Calculated properties

Cadmium on the platinum site (CdPt) in CuAu-type NiPt (6.25% Cd) was studied in DFT-PBEsol, where its unit-cell edge length a equals 2.691 angstrom, its cell length c equals 3.567 angstrom, its average distance from the dopant site to its 12 nearest neighbors equals 2.670 angstrom and its volume change per atom equals 0.681 %.
Bismuth on the tellurium site (BiTe) (site 7 of 8) in magnesium cadmium mercury telluride MgCd6HgTe8 (Pm) (1 in 16) was studied in DFT-r2SCAN, where its unit-cell edge length a equals 7.990 angstrom, its b lattice parameter equals 4.625 angstrom, its cell length c equals 15.49 angstrom, its average distance from the dopant site to its 4 nearest neighbors equals 2.866 angstrom and its volume change per atom equals 0.378 %.
the W-Mo-Ru compound WMo2Ru5 (Fmm2) was studied in DFT-PBEsol, where its unit-cell edge length a equals 5.498 angstrom, its b lattice parameter equals 8.759 angstrom, its cell length c equals 9.377 angstrom, its ρ equals 12.96 g/cm³, its mean nearest-neighbour distance equals 2.630 angstrom and its mean Mo–neighbor distance (12 nearest neighbors) equals 2.716 angstrom.
PtNiAl3 (P3m1) was studied in DFT-r2SCAN, where its unit-cell edge length a equals 4.116 angstrom, its cell length c equals 5.033 angstrom, its ρ equals 7.527 g/cm³, its mean nearest-neighbour distance equals 2.469 angstrom and its minimum atomic pair distance r_min equals 2.443 angstrom.
Within DFT-r2SCAN, N substituting for O (site 4 of 4) in NaFeSO4F (P-1) (1 in 16) is found to have a unit-cell edge length a of 5.404 angstrom, a b lattice parameter of 5.451 angstrom, a cell length c of 7.188 angstrom, a mean nearest-neighbor distance dNN of the dopant site of 1.504 angstrom and a volume change per atom of -1.285 %.
Bi substituting for Cd (next to 1 S and 3 Se) in Cd4SSe3 (Pmm2) (1 in 16) was studied in DFT-r2SCAN, where its unit-cell edge length a equals 4.317 angstrom, its b lattice parameter equals 8.688 angstrom, its cell length c equals 6.120 angstrom, its average distance from the dopant site to its 4 nearest neighbors equals 2.818 angstrom and its volume change per atom equals 2.733 %.
Within DFT-r2SCAN, germanium on the gallium site (GeGa) in Zr-Pt-Ga-Al compound Zr2Pt2GaAl (P-6m2) (1 in 6) is found to have a unit-cell edge length a of 4.460 angstrom, a cell length c of 6.013 angstrom, an average distance from the dopant site to its 3 nearest neighbors of 2.583 angstrom and a volume change per atom of -0.010 %.
Within DFT-PBEsol, the rubidium bismuth bromide RbBi2Br7 (P-1) is found to have a unit-cell edge length a of 7.554 angstrom, a b lattice parameter of 9.568 angstrom, a cell length c of 10.45 angstrom, a ρ of 4.942 g/cm³, a mean nearest-neighbour distance of 2.845 angstrom and a minimum atomic pair distance r_min of 2.677 angstrom.